NaAlSi in P4/nmm, (100) surface, 12.3 Å film; DFT (LDA) (remark: doubtful: it includes the strain energy of another functional's geometry); γ$_{surf}$: 0.72 J/m²
Ru$_2$Co$_3$Ni$_2$ in Cm; DFT-r2SCAN; magnetic moment per atom: 1.41 μ_B/atom
Al$_4$PAs$_3$ in R3m, P$_\text{As}^{0}$ (site 1 of 3), 32-atom cell, μ$_i$ = μ$_i$(pure element); PET-OMat-S (machine-learned potential); energy of formation: -0.27 eV
Zr6CO2 in P-31m, (10-10) surface, 9.7 Å film; DFT (LDA); mean density of states in a window of roughly ±0.2 eV centred on E$_F$: 0.889 states/eV per atom
Sc$_2$Rh$_4$ZnSn in R$\bar{3}$m, In$_\text{Zn}$, 1/4 substitution; DFT-PBEsol; substitution energy: 0.01 eV
Fe$_6$CoPt$_2$Ni (110) surface in P4mm, slab thickness = 5.8 Å; DFT-PBEsol; work function: 4.97 eV
V$_2$IrC in P6$_3$/mmc, O$_\text{i}^{0}$, 32-atom simulation cell; DFT-r2SCAN; mean density of states in a window of roughly ±0.4 eV centred on E$_F$: 0.586 states/eV per atom
hexagonal BaFeO$_3$, Ru$_\text{Fe}$ (site 2 of 2), 1/6 substitution; DFT-PBEsol (remark: doubtful); substitution energy: 0.88 eV